First-principles data

α-cristobalite SiO2(101) surface with 4.9 Si-CH3 groups per nm², C atom (in C5H8O2; bonded to 3 H and C; one of 2 alike) of reacted acetylacetone (enol) (turned into C6H11O2 (with CH3 from the slab, on Si)), at a coverage of 0.61/nm²; r2SCAN ΔSCF on r2SCAN+rVV10 geometries (remark: its lab check passed, but had no case like this; other products may be lower); C 1s XPS binding energy referred to the vacuum level of the surface before adsorption and calibrated to a single measured peak 289.48 eV
hydroxyl-covered (0001) face of alpha-Al2O3 bearing 15.3 bridged OH groups per square nanometre, C atom (bonded to 3 H and C; one of 2 alike) of intact adsorbed AlMe2(OiPr), at a coverage of 0.73/nm²; r2SCAN ΔSCF on r2SCAN+rVV10 geometries (remark: its lab check passed, but had no case like this); C 1s XPS binding energy referred to the vacuum level of the surface before adsorption and calibrated to a single measured peak 288.93 eV
bare cubic TaN(100), distorted, C atom (bonded to O and 2 C) of intact adsorbed acetylacetone (enol), coverage 0.65 per nm²; PBEsol ΔSCF on r2SCAN+rVV10 geometries (remark: its lab check passed, but had no case like this; the thin slab distorts; the surface is metastable, as it has a lower form; the slab is probably too thin, so it may be 0.4 eV off; at best metastable, as a reacted form is lower); C 1s core-level binding energy (CLBE, Fermi-level reference, aligned to one measured peak) 286.29 eV
RuAl(110) (clean surface), C atom (bonded to 2 O and C, and to Ru of the surface) of intact adsorbed acetic acid, at a coverage of 1.00/nm²; RPBE ΔSCF on r2SCAN+rVV10 geometries (remark: its lab check passed, but had no case like this); C 1s core-level binding energy (CLBE, Fermi-level reference, aligned to one measured peak) 286.81 eV
clean NiSi(010) (Pnma setting, b the shortest axis), C atom (in C2H5Ga; bonded to 3 H and C) of reacted GaEt3 (split into C2H5Ga (on Ni) and 2 × C2H5 (on Si)), at a coverage of 0.89/nm²; RPBE ΔSCF on r2SCAN+rVV10 geometries (remark: its lab check passed, but had no case like this; the thin slab distorts; the surface is metastable, as it has a lower form; other products may be lower); C 1s core-level binding energy (CLBE, Fermi-level reference, aligned to one measured peak) 285.04 eV
clean C54-TiSi2(001), C atom (bonded to H, O and 2 C) of intact adsorbed iPrOH, at a coverage of 0.64/nm²; r2SCAN ΔSCF on r2SCAN+rVV10 geometries (remark: its lab check passed, but had no case like this; the thin slab distorts; the surface is metastable, as it has a lower form); C 1s core-level binding energy (CLBE, Fermi-level reference, aligned to one measured peak) 287.58 eV
clean (0001) surface of ruthenium, C atom (in C3H9Si; bonded to 3 H and Si) of reacted SiMe3Cl (split into C3H9Si (on Ru) and Cl (on Ru)), at a coverage of 0.99/nm²; r2SCAN ΔSCF on r2SCAN+rVV10 geometries (remark: its lab check passed, but had no case like this; other products may be lower); C 1s core-level binding energy (CLBE, Fermi-level reference, aligned to one measured peak) 283.52 eV
hydroxylated monoclinic ZrO2(-111), with 4.5 bridging OH per nm², C atom (in C4H9S; bonded to 3 H and C) of reacted BuSH (split into C4H9S (on Zr) and H (on O)), coverage 0.75 per nm²; r2SCAN ΔSCF on r2SCAN+rVV10 geometries (remark: its lab check passed, but had no case like this; other products may be lower); C 1s XPS binding energy referred to the vacuum level of the surface before adsorption and calibrated to a single measured peak 289.16 eV
a-HfO2 (6.7 OH/nm²), C atom (bonded to 3 H and Si; one of 3 alike) of intact adsorbed SiMe3(NMe2), at a coverage of 0.84/nm²; PBEsol ΔSCF on r2SCAN+rVV10 geometries (remark: its lab check passed, but had no case like this; one small patch, and a learned potential made the glass); C 1s XPS binding energy referred to the vacuum level of the surface before adsorption and calibrated to a single measured peak 289.05 eV
Mo(110)-(2×1) with 0.5 ML of O in threefold hollow sites, C atom (in C2F3O2; bonded to 2 O and C) of reacted CF3COOH (split into C2F3O2 (on Mo) and H (on Mo)), at a coverage of 0.89/nm²; RPBE ΔSCF on r2SCAN+rVV10 geometries (remark: its lab check passed, but had no case like this; other products may be lower); C 1s core-level binding energy (CLBE, Fermi-level reference, aligned to one measured peak) 287.22 eV
clean (111) surface of rhodium, C atom (in C2H5Zn; bonded to 2 H, C and Zn) of reacted ZnEt2 (split into C2H5Zn (on Rh) and C2H5 (on Rh)), at a coverage of 1.01/nm²; RPBE ΔSCF on r2SCAN+rVV10 geometries (remark: its lab check passed, but had no case like this; other products may be lower; a charge-transfer final state, so the main line may lie higher); C 1s core-level binding energy (CLBE, Fermi-level reference, aligned to one measured peak) 283.11 eV
clean (111) surface of iridium, C atom (bonded to H and 2 C, and to Ir of the surface; C-C 1.49 to 1.51 Å, C-surface Ir 2.08 Å; one of 2 alike) of intact adsorbed CoCp2, at a coverage of 0.98/nm²; r2SCAN ΔSCF on r2SCAN+rVV10 geometries (remark: its lab check passed, but had no case like this; partly dissociated, with a bond stretched by over 18%); C 1s core-level binding energy (CLBE, Fermi-level reference, aligned to one measured peak) 283.66 eV